First-principles data

At the r2SCAN+rVV10 level, interstitial H near the interface of amorphous HfO2 on monolayer WSe2 (0.3 Å into the monolayer WSe2 from interface 2, bonded to 1 O at charge +1, bonded to 1 Se at charge -1) (remark: one site in one model; one charge is only metastable; includes a wider rearrangement of the stack; the defect moves or rebonds away from this site; its depth differs with its charge; the same calculation in HSE06 missed its lab check) shows a transition level above valence band of monolayer WSe2 (+1/0) of 3.20 eV and a transition level above valence band of monolayer WSe2 (+1/-1) of 2.12 eV. According to HSE06+D3(BJ), an O vacancy near the interface of amorphous Al₂O₃ on one-layer WSe₂ (depth in a-Al₂O₃ = 1.7 Å, relative to interface 1) (remark: one site in one model; a lower structure may be missing; this method missed its lab check) has a transition level above valence band of monolayer WSe2 (+2/0) of 0.14 eV. At the HISS level, a W vacancy near the interface of h-BN on monolayer WSe2 (3.2 Å into the monolayer WSe2 from interface 2, at a site bonded to 6 Se) (remark: one site in one model; includes a wider rearrangement of the stack; the carrier is trapped on other atoms nearby; not converged with the cell's size; the same calculation in HSE06 missed its lab check) shows a transition level above valence band of monolayer WSe2 (0/-1) of 0.56 eV and a transition level above valence band of monolayer WSe2 (-1/-2) of 1.20 eV.